Simulation summary

| Compound | Symmetry | Case | Method | Remark | Result |
|---|---|---|---|---|---|
| Nb4AuC2Sb | P-6m2 | 197Au Mössbauer spectrum | r2SCAN | - | Mössbauer quadrupole splitting of gold -3.87 mm/s; zz component of the Au electric-field-gradient tensor in its principal axis system -36.5 ×10²¹ V/m²; electric field gradient asymmetry η at the gold nucleus 0.00 |
| AuNaPaTe3 | P21/m | - | HSE06 | - | calculated bandgap 0.8 eV |
| zinc-blende cadmium(II) sulfide | F-43m | Ti_i center | r²SCAN with HSE06 band edges | further charges may be stable | classical hole capture barrier (q = +2) 0.12 eV |
| high-pressure orthorhombic iron tetraphosphide | - | - | HSE06 with spin–orbit coupling | - | S_undoped(900 K) -166 uV/K |
| Pd15PtZn4 | P4/mmm | - | r2SCAN | - | zz component of the Pt electric-field-gradient tensor in its principal axis system -6.66 ×10²¹ V/m²; electric field gradient asymmetry η at the platinum nucleus 0.00 |
| CoNiPd | I4mm | - | r²SCAN with spin–orbit coupling | - | MAE/V 1.06 MJ/m³; anisotropy energy E_ani 0.12 meV per magnetic atom; anisotropy field 2.8 T; magnetic hardness parameter κ 1.22; theoretical (BH)_max 179 kJ/m³ |
| Cu2MgSSe3Si | Cm | - | r2SCAN | - | rms displacement of Si along the a axis at 298 K 0.090 Å; rms displacement of Si along the b axis at 298 K 0.090 Å; √⟨u_c²⟩ of Si at 298 K 0.088 Å; rms displacement of Se along the a axis at 298 K 0.101 Å; rms displacement of Se along the b axis at 298 K 0.098 Å; √⟨u_c²⟩ of Se at 298 K 0.102 Å |
| Co10CrGe5Ti4 | R-3m | - | r²SCAN with spin–orbit coupling | - | MAE/V 0.011 MJ/m³; anisotropy energy E_ani 0.0015 meV per magnetic atom |